{"compound": "amorphous phase of InGaZnO4 (270 K/ps quench)", "system": "Zn atom (bonded to 4 O at 1.90 to 2.11 Å) (the higher in coupling of 2 such), quenched sample no. 2, free of defects", "method": "LAK on r2SCAN geometries", "remark": "such values missed their lab check; a learned potential made the glass", "C_Q (e²qQ/h) of ⁶⁷Zn [MHz]": 39.9}
{"compound": "amorphous In-Ga-Zn oxide (In:Ga:Zn = 2:1:2)", "system": "Zn atom (bonded to 4 O; 3.20 Å from the defect) at interstitial H (charge +1; as a hydroxyl; nearest metals Zn at 2.5 Å, Zn at 2.6 Å, In at 2.8 Å, Zn at 2.9 Å and Zn at 3.0 Å)", "method": "r2SCAN", "remark": "such values missed their lab check; a learned potential made the glass", "C_Q (e²qQ/h) of ⁶⁷Zn [MHz]": 20.0, "EFG asymmetry parameter η": 0.10}
{"compound": "amorphous In-Ga-Zn oxide (In:Ga:Zn = 1:3:6)", "system": "Zn atom (bonded to 4 O; 3.76 Å from the defect) (the lower in coupling of 2 such) at an O vacancy (charge 0; the missing O was bonded to 1 In, 1 Ga and 2 Zn; nearest metals Ga at 1.7 Å, Zn at 1.7 Å, Zn at 1.9 Å, In at 2.8 Å and Ga at 3.5 Å)", "method": "HSE06 on r2SCAN geometries", "remark": "such values missed their lab check; a learned potential made the glass; the sign means little, as η is near 1", "C_Q (e²qQ/h) of ⁶⁷Zn [MHz]": -14.1}
{"compound": "amorphous multicomponent oxide with In, Ga and Zn cations in a mole ratio of 4:2:3", "system": "Zn atom (bonded to 5 O; 3.41 Å from the defect) at an O vacancy (charge +2; the missing O was bonded to 2 In and 2 Ga; nearest metals Ga at 2.3 Å, In at 2.3 Å, Ga at 2.6 Å, In at 2.6 Å and In at 3.4 Å)", "method": "LAK on r2SCAN geometries", "remark": "such values missed their lab check; a learned potential made the glass", "C_Q (e²qQ/h) of ⁶⁷Zn [MHz]": 16.9}
{"compound": "amorphous multicomponent oxide with In, Ga and Zn cations in a mole ratio of 1:1:2", "system": "Zn atom (bonded to 4 O at 1.89 to 2.22 Å), quenched sample no. 5, free of defects", "method": "r2SCAN", "remark": "such values missed their lab check; a learned potential made the glass; the sign means little, as η is near 1", "C_Q (e²qQ/h) of ⁶⁷Zn [MHz]": -29.4, "EFG asymmetry parameter η": 0.95}